tetragonal hafnia, biaxial ε_∥ = -1%, (001) plane | PET-OMat-S (machine-learned potential) | lowest Γ-point phonon frequency excluding acoustic modes (imaginary reported as negative): 74.46 1/cm
ordered Si0.25Ge0.75 (Cmcm) | PET-OMat-S (machine-learned potential) | lowest Γ-point phonon frequency excluding acoustic modes (imaginary reported as negative): 60.13 1/cm
SiC7 (P-43m), biaxial ε_∥ = +1.6%, (001) plane | GFN1-xTB (tight binding) | lowest Γ-point phonon frequency excluding acoustic modes (imaginary reported as negative): 487.4 1/cm
Hf2TaTiSi4 (Pm) | SevenNet-0 (machine-learned potential) | lowest Γ-point phonon frequency excluding acoustic modes (imaginary reported as negative): 76.12 1/cm
NiC6 (P6/mmm) | GFN1-xTB (tight binding) | lowest Γ-point phonon frequency excluding acoustic modes (imaginary reported as negative): -93.39 1/cm
ordered In0.5Ga0.5Te (R3m) | PBE+D3(BJ) | lowest Γ-point phonon frequency excluding acoustic modes (imaginary reported as negative): 38.69 1/cm
bismuth telluride, 2D form, +1% in-plane biaxial strain | DFT (PBE) | lowest Γ-point phonon frequency excluding acoustic modes (imaginary reported as negative): 37.12 1/cm
ordered Sc0.5Al0.5N (P3m1), uniaxial strain ∥ [11-20]: +1.2% | DFT (PBE) | lowest Γ-point phonon frequency excluding acoustic modes (imaginary reported as negative): 204.0 1/cm | average ε_∞: 5.889
SrCoAsO2 (P4/mmm) | PET-OMat-S (machine-learned potential) | lowest Γ-point phonon frequency excluding acoustic modes (imaginary reported as negative): -145.7 1/cm
ZrHfO4 (I41/a) | DFT (PBEsol) | lowest Γ-point phonon frequency excluding acoustic modes (imaginary reported as negative): 85.74 1/cm | average ε_∞: 5.365 | direction-averaged n(0): 2.316 | n_e − n_o: -0.116
As2Te3 (C2/m) | PBE+D3(BJ) | lowest Γ-point phonon frequency excluding acoustic modes (imaginary reported as negative): 47.45 1/cm
HfPtS4 (P2/m), -4.5% uniaxial strain along [001] | PBE+D3(BJ) | lowest Γ-point phonon frequency excluding acoustic modes (imaginary reported as negative): -81.69 1/cm
ordered Sn0.5Ge0.5O2 (I4_1md), biaxial ε_∥ = +1.5%, (001) plane | DFT (PBEsol) | lowest Γ-point phonon frequency excluding acoustic modes (imaginary reported as negative): 123.8 1/cm
rhombohedral potassium niobate, under uniaxial strain of +1% in the [11-20] direction, other dimensions fixed | DFT (PBE) | lowest Γ-point phonon frequency excluding acoustic modes (imaginary reported as negative): 165.9 1/cm | average ε_∞: 5.046 | direction-averaged n(0): 2.246 [experiment: unstrained KNbO3 (Amm2): electronic permittivity 4.5 (single crystal, at 1060 nm, square of refractive index at 1.06 um), refractive index 2.3]
Nb2CTi (R-3m) | SevenNet-0 (machine-learned potential) | lowest Γ-point phonon frequency excluding acoustic modes (imaginary reported as negative): 76.43 1/cm
MgCr2S4 (Fd-3m), on the lattice of CdCr2S4 | DFT (r2SCAN) | lowest Γ-point phonon frequency excluding acoustic modes (imaginary reported as negative): 132.3 1/cm
orthorhombic Ca2Si (Pnma), -2% uniaxial strain along [010] | DFT (PBEsol) | lowest Γ-point phonon frequency excluding acoustic modes (imaginary reported as negative): 93.93 1/cm
CsCl-type rubidium bromide, under uniaxial strain of +2.25% in the [110] direction, other dimensions fixed | DFT (PBEsol) | lowest Γ-point phonon frequency excluding acoustic modes (imaginary reported as negative): 64.47 1/cm
ScRe5Sn2C2 (I4/mmm) | DFT (PBEsol) | lowest Γ-point phonon frequency excluding acoustic modes (imaginary reported as negative): -137.6 1/cm
RbLaS2 (R-3m) | DFT (PBE) | lowest Γ-point phonon frequency excluding acoustic modes (imaginary reported as negative): 63.58 1/cm
NaCl-type hafnium carbide, uniaxial strain ∥ [001]: +0.5% | DFT (PBEsol) | lowest Γ-point phonon frequency excluding acoustic modes (imaginary reported as negative): 440.6 1/cm
hafnium silicate (I4_1/amd), uniaxial strain ∥ [100]: +3.6% | DFT (PBE) | lowest Γ-point phonon frequency excluding acoustic modes (imaginary reported as negative): 142.9 1/cm
MgCdSTe (P3m1) | DFT (PBE) | lowest Γ-point phonon frequency excluding acoustic modes (imaginary reported as negative): 40.43 1/cm
K2HgAs (P63/mmc) | PET-MAD-S 1.6 (machine-learned potential) | lowest Γ-point phonon frequency excluding acoustic modes (imaginary reported as negative): 31.02 1/cm